a free-standing (010) film of 6 cation layers cut from polar orthorhombic (Pmn21) HfO2, indexed on a 3.4 × 5.1 × 3.8 Å cell, bare; r2SCAN+rVV10 (remark: not checked against measurements); layer-resolved ECoN averaged over both slab faces, cation layer 1 from the surface 5.1; layer-resolved ECoN averaged over both slab faces, cation layer 2 from the surface 6.2; layer-resolved ECoN averaged over both slab faces, cation layer 3 from the surface 6.6
unsupported 8-cation-layer Hf0.5Zr0.5O2 (011) slab cleaved from the monoclinic P21/c phase, alternating Hf and Zr planes, 2×1 supercell, clean surfaces; r2SCAN+rVV10 (remark: not checked against measurements); layer-resolved ECoN averaged over both slab faces, cation layer 1 from the surface 5.25; layer-resolved ECoN averaged over both slab faces, cation layer 2 from the surface 6.45; layer-resolved ECoN averaged over both slab faces, cation layer 3 from the surface 6.8; layer-resolved ECoN averaged over both slab faces, cation layer 4 from the surface 6.8
free-standing (111) slab of polar orthorhombic (Pca21) ZrO2 with 5 cation layers, polar c direction, ε∥ = -1.5% (biaxial), both faces bare; r2SCAN+rVV10 (remark: not checked against measurements); ECN of cation layer 1 from the P+ surface 5.7; ECN of cation layer 2 from the P+ surface 6.6; ECN of cation layer 3 from the P+ surface 6.6; ECN of cation layer 4 from the P+ surface 6.6; ECN of cation layer 5 from the P+ surface 5.6